DFT results

Co3 Ir1 Ru2 Ta2 (C2/m, #12) | MACE-MPA-0 (machine-learned potential) (remark: without LO-TO splitting) | highest phonon wavenumber at q = 0 (without LO–TO splitting) 236 cm^-1
Cl4 Li2 Ni1 (Cmmm, #65) | DFT (PBEsol) | cell volume per atom 18.0 Å³ per atom
C1 Hf1 N1 Ti1 (P4/mmm, #123), (001)-plane biaxial strain: +2.25% | DFT (PBE) | density of states within about 0.2 eV of the Fermi energy 0.305 states/eV per atom | Fermi velocity averaged over the Fermi surface 6.495 10⁵ m/s | total energy per atom referenced to zero strain 20.48 meV/atom | mean in-plane stress σ∥ (positive = tensile) 12.70 GPa
ScLuTi2O6 (P-3m1), at 5 GPa | TPSS | magnetic moment 0.10 μB/atom
B2 N1 P1 (P-6m2, #187), under 3 GPa pressure | SevenNet-l3i5+D3(BJ) (machine-learned potential) | cell volume per atom 11.0 Å³ per atom
Fe3 Ga1 Zr2 (P63/mmc, #194), (10-10)-plane biaxial strain: +2.4% | DFT (PBEsol) | cell volume per atom 14.7 Å³ per atom
Hg1 In3 Mn1 Tb1 (Cmcm, #63) | DFT (PBE) | ΔEf -0.14 eV atom⁻¹
Mg1 O2 Pb1 (P4mm, #99), using the MgSnO2 cell parameters | PBE+D3(BJ) (remark: doubtful) | mh* (harmonic average over directions) 1.550 m₀